Simulation summary

r²SCAN+rVV10 gives Zr(NEtMe)4 adsorbed on bare Si(100), with buckled dimers (p(2×2)) (coverage 0.42 per nm², intact) (remark: partly dissociated, with a bond stretched by over 18%) a shortest Zr_ads–Si_surf bond distance of 2.97 Å, a shortest N_ads–Si_surf bond distance of 1.84 Å, a largest Zr-N bond length change upon adsorption of 0.380 Å, a largest C-N bond length change upon adsorption of 0.047 Å and a largest C-H bond length change upon adsorption of -0.014 Å. rev-vdW-DF2 gives ZrCpCl2 adsorbed on Si-terminated ZrSi2(021) (axes c < a < b) a smallest bond length between Zr of the adsorbate and Si of the surface of 2.73 Å, a shortest zirconium-zirconium bond from adsorbate to surface of 3.56 Å, a smallest bond length between Cl of the adsorbate and Zr of the surface of 2.68 Å, a r_max(Zr–C), adsorbate-internal bonds of 2.51 Å, a d(C–C) in the adsorbate of 1.42 Å and an internal Zr-Cl bond length of the adsorbate of 2.55 Å. r²SCAN+rVV10 gives Zr(NMe2)4 adsorbed on bare C54-TiSi2(001) (coverage 0.64 per nm², intact) (remark: the thin slab distorts; the surface is metastable, as it has a lower form; a bond of the surface opens) a shortest Zr_ads–Si_surf bond distance of 2.69 Å, a shortest N_ads–Ti_surf bond distance of 2.18 Å, a largest Zr-N bond length change upon adsorption of 0.221 Å, a largest C-N bond length change upon adsorption of 0.037 Å and a largest C-H bond length change upon adsorption of -0.013 Å.